| formula | space group | system | method | remark | result |
|---|---|---|---|---|---|
| monoclinic HfO₂ | - | S-Lu pair (S_O–Lu_Hf), ground-state configuration in each charge state | r2SCAN | not checked against measurements | relaxation volume in charge state +1 with the Fermi level at the valence band maximum 15.4 Å³; charge-state +1 relaxation volume, Fermi level pinned to the conduction band edge 16.3 Å³; sensitivity of the defect formation energy to biaxial tensile strain in the (001) plane, charge state +1, electron chemical potential at the VBM -261 meV/%; strain coefficient of the formation energy for uniaxial stress along [100], tension positive, charge state q = +1, EF = VBM -159 meV/% |
| monoclinic ZrO₂ | #14 | Mg-Mg pair (Mg_Zr–Mg_Zr), ground-state configuration in each charge state | r2SCAN | not checked against measurements | relaxation volume in charge state -2 with the Fermi level at the valence band maximum 0.6 Å³; charge-state -2 relaxation volume, Fermi level pinned to the conduction band edge 0.4 Å³; sensitivity of the defect formation energy to biaxial tensile strain in the (001) plane, charge state -2, electron chemical potential at the VBM -15 meV/%; strain coefficient of the formation energy for uniaxial stress along [100], tension positive, charge state q = -2, EF = VBM -95 meV/% |
| cubic Sc₂O₃ | #206 | vacancy-Al pair (V_Sc–Al_Sc), ground-state configuration in each charge state | r2SCAN | not checked against measurements | Ω_rel at q = 0 -5.0 Å³ |
| Si | - | S-As pair (S_Si–As_Si), ground-state configuration in each charge state | r2SCAN | - | Ω_rel at q = 0 2.3 Å³; biaxial strain coefficient of the formation energy, (001) plane, tensile strain positive, charge state q = 0 -18 meV/%; strain sensitivity of the defect formation energy under [110] uniaxial tensile stress, signed minimum over orientations (q = 0) -50 meV/%; rate of change of the formation energy with uniaxial-stress tensile strain along [110], q = 0, highest value over orientations 33 meV/% |
| 3C-SiC | #216 | substitutional Pt on the Si site (Pt_Si), ground-state configuration in each charge state | HSE06 | not checked against measurements | relaxation volume in charge state +1 with the Fermi level at the valence band maximum 5.8 Å³; charge-state +1 relaxation volume, Fermi level pinned to the conduction band edge 5.4 Å³; min. slope of formation energy vs. (001) biaxial tensile strain across orientational variants of the defect, q = +1, EF = VBM -148 meV/%; upper bound over defect orientations of the formation energy change per unit tensile biaxial strain in the (001) plane, charge +1, Fermi level at VBM -40 meV/%; strain derivative of the defect formation energy for uniaxial stress along [110] (tensile strain positive), charge state +1, EF at the VBM, minimum over defect orientations -78 meV/%; max. dE_f/dε over orientations (uniaxial stress ∥ [110], tensile ε > 0, q = +1, EF = E_VBM) -21 meV/% |
| GaAs | - | Si-S pair (Si_As–S_As), ground-state configuration in each charge state | r2SCAN | - | Ω_rel at q = 0 -3.9 Å³; minimum dE_f/dε over defect orientations for biaxial tensile strain in the (001) plane, charge state 0 18 meV/%; max. slope of formation energy vs. (001) biaxial tensile strain across orientational variants of the defect, charge 0 24 meV/%; strain sensitivity of the defect formation energy under [110] uniaxial tensile stress, signed minimum over orientations (q = 0) 8 meV/%; rate of change of the formation energy with uniaxial-stress tensile strain along [110], q = 0, highest value over orientations 12 meV/% |
| Ge | - | C-Bi pair (C_Ge–Bi_Ge), ground-state configuration in each charge state | DD-r2SCAN | - | relaxation volume in charge state -1 with the Fermi level at the valence band maximum -3.4 Å³; charge-state -1 relaxation volume, Fermi level pinned to the conduction band edge -11.1 Å³; sensitivity of the defect formation energy to biaxial tensile strain in the (001) plane, charge state -1, electron chemical potential at the VBM 20 meV/%; strain derivative of the defect formation energy for uniaxial stress along [110] (tensile strain positive), charge state -1, EF at the VBM, minimum over defect orientations -40 meV/%; max. dE_f/dε over orientations (uniaxial stress ∥ [110], tensile ε > 0, q = -1, EF = E_VBM) 60 meV/% |
| theta-Al₂O₃ | - | vacancy-Hf pair (V_O–Hf_Al), ground-state configuration in each charge state | HSE06 | not checked against measurements | Ω_rel at q = 0 6.7 Å³ |